DFT results

compound, symmetry, case, functional, remark, isotropic ⁹¹Zr hyperfine coupling a [MHz]
monoclinic ZrO2, P21/c, "Cl on O's site next to La on Zr's site, charge +1, spin 1/2, on the O site with 3 Zr at a mean 2.09 Å, about C1 symmetry, nucleus: Zr with 6 O at 2.03 to 2.32 Å and 1 Cl at 2.49 Å, 2.32 Å from the atom with the most spin", PBEsol on HSE06 geometries, this charge is never the stable one; the isotropic part is numerically unsure by about 3 MHz; the isotropic part lacks core polarization, 5.84